Formula; System; Theory; Remark; Result
otherwise H-covered Si(001)-2×1; "band of the bend of GeH bonded to Cl and two Si (the higher in wavenumber of 2 such; one mode per cell) at the reacting site before the step Cl* + H* → HCl(g) (with one atom from each of two neighbouring top atoms that aren't dimerised (GeH-Cl and GeH-H); each site atom also has an outer H), 2.4 nm² cell"; DFT (PBEsol); "not checked against measurements; rough, from few k-points"; infrared intensity (per cell, summed over both in-plane directions) 0.6 km/mol
amorphous SiO2 with 4.1 OH per nm²; "band of the Si-H stretch of SiH3 bonded to O (the lower in wavenumber of 2 such; one mode per cell) at the reacting site before the step O-H* + O-SiH3* → (O)2SiH2* + H2 (earlier: SiH3(NiPr2) binds at O-H and loses NiPr2 as HNiPr2), 1.5 nm² cell"; r2SCAN+rVV10; "not checked against measurements; one small patch, and a learned potential made the glass"; infrared intensity (per cell, field normal to the surface) 13 km/mol
β-Si3N4(0001) with 6.0 NH2 and 6.0 NH per nm²; "band of the wag of NH2 bonded to N (mixed with the N-N stretch of NH2 bonded to N; one mode per cell) at the reacting site after the step N-MoF5* + N2H4 → N-MoF4(NHNH2)* + HF (earlier: MoF6 binds at N-H and loses F as HF; one surface proton had also moved), 1.5 nm² cell"; r2SCAN+rVV10; "not checked against measurements; the product may have lower forms"; infrared intensity (per cell, field normal to the surface) 200 km/mol